Calculated properties

DFT (r2SCAN) gives Ba4PdPt3 (Pmm2) a wavelength (dip in reflectance) of 430 nm and a reflectance (dip in reflectance) of 41 %. DFT (r2SCAN) gives Ca2RuGa2 (Immm, #71) a wavelength (dip in reflectance) of 470 nm and a reflectance (dip in reflectance) of 49 %. DFT (r2SCAN) gives CaAu2Ge2 (I4/mmm) a wavelength (dip in reflectance) of 630 nm and a reflectance (dip in reflectance) of 40 %. DFT (r2SCAN) predicts that CaHfTaIr2 (I-4m2) has a wavelength (dip in reflectance) of 460 nm and a reflectance (dip in reflectance) of 36 %. DFT (r2SCAN) predicts that LaRhPtGa2 (P4/nmm, #129) has a wavelength (dip in reflectance) of 620 nm and a reflectance (dip in reflectance) of 47 %. DFT (r2SCAN) predicts that Eu2AgSi3 (Fddd, #70) has a wavelength (dip in reflectance) of 720 nm and a reflectance (dip in reflectance) of 36 %. DFT (r2SCAN) predicts that Zr4Rh7Si6 (Im-3m, #229) has a wavelength (dip in reflectance) of 570 nm and a reflectance (dip in reflectance) of 48 %. DFT (r2SCAN) predicts that Ni5Al6 (Immm, #71) has a wavelength (dip in reflectance) of 580 nm and a reflectance (dip in reflectance) of 38 %. r2SCAN+rVV10 predicts that LaPdSb (P6_3mc, #186) has a wavelength (dip in reflectance) of 490 nm and a reflectance (dip in reflectance) of 38 %. DFT (r2SCAN) gives Sc2Ni2Al (Immm, #71) a wavelength (dip in reflectance) of 550 nm and a reflectance (dip in reflectance) of 47 %. DFT (r2SCAN) gives Sr2Pt2GaAl (Ibam, #72) a wavelength (dip in reflectance) of 410 nm and a reflectance (dip in reflectance) of 38 %. DFT (r2SCAN) predicts that La2Pt6ZnB (R-3m, #166) has a wavelength (dip in reflectance) of 660 nm and a reflectance (dip in reflectance) of 52 %. DFT (r2SCAN) gives Co3AuAl4 (P4/mmm, #123) a wavelength (dip in reflectance) of 700 nm and a reflectance (dip in reflectance) of 34 %. DFT (r2SCAN) predicts that Ca3Cu4Zn2 (C2/m) has a wavelength (dip in reflectance) of 670 nm and a reflectance (dip in reflectance) of 69 %. DFT (r2SCAN) predicts that CaNiGe2 (Cmcm, #63) has a wavelength (dip in reflectance) of 480 nm and a reflectance (dip in reflectance) of 37 %. DFT (r2SCAN) predicts that NiInGa (F-43m, #216) has a wavelength (dip in reflectance) of 540 nm and a reflectance (dip in reflectance) of 45 %. DFT (r2SCAN) gives Mg4InSn4 (I4/m, #87) a wavelength (dip in reflectance) of 510 nm and a reflectance (dip in reflectance) of 79 %. r2SCAN+rVV10 gives BiAlSe2 (C2/c) a wavelength (dip in reflectance) of 680 nm and a reflectance (dip in reflectance) of 33 %. DFT (r2SCAN) gives CaLaNi2P2 (P-3m1, #164) a wavelength (dip in reflectance) of 470 nm and a reflectance (dip in reflectance) of 29 %. DFT (r2SCAN) gives TiNbGe (P-62m) a wavelength (dip in reflectance) of 440 nm and a reflectance (dip in reflectance) of 41 %. r2SCAN+rVV10 gives BiUTe (P4/nmm) a wavelength (dip in reflectance) of 600 nm and a reflectance (dip in reflectance) of 30 %. DFT (r2SCAN) predicts that Heusler Co2MnGa has a wavelength (dip in reflectance) of 740 nm and a reflectance (dip in reflectance) of 44 %. DFT (r2SCAN) gives murchisite (Cr5S6) a wavelength (dip in reflectance) of 450 nm and a reflectance (dip in reflectance) of 27 %. r2SCAN+rVV10 predicts that La8AsSe3S4 (R-3m, #166) has a wavelength (dip in reflectance) of 560 nm and a reflectance (dip in reflectance) of 11 %. DFT (r2SCAN) predicts that Rh6Be5As (Cmmm, #65) has a wavelength (dip in reflectance) of 580 nm and a reflectance (dip in reflectance) of 45 %. DFT (r2SCAN) gives Nb5Ru6Cu (Immm, #71) a wavelength (dip in reflectance) of 670 nm and a reflectance (dip in reflectance) of 57 %. DFT (r2SCAN) gives Ba2AuZn3In4 (P-4m2, #115) a wavelength (dip in reflectance) of 410 nm and a reflectance (dip in reflectance) of 53 %. DFT (r2SCAN) predicts that Sr2Pt3Zn (P6_3/mmc, #194) has a wavelength (dip in reflectance) of 660 nm and a reflectance (dip in reflectance) of 46 %. DFT (r2SCAN) predicts that V4Mn2Fe3 (P-3m1) has a wavelength (dip in reflectance) of 540 nm and a reflectance (dip in reflectance) of 49 %. DFT (r2SCAN) predicts that SrAg2As2 (P4/nmm, #129) has a wavelength (dip in reflectance) of 600 nm and a reflectance (dip in reflectance) of 29 %. DFT (r2SCAN) gives CaPtBi (P6_3mc, #186) a wavelength (dip in reflectance) of 600 nm and a reflectance (dip in reflectance) of 34 %. DFT (r2SCAN) gives Sr6CaSn3N2 (Cmmm) a wavelength (dip in reflectance) of 700 nm and a reflectance (dip in reflectance) of 35 %.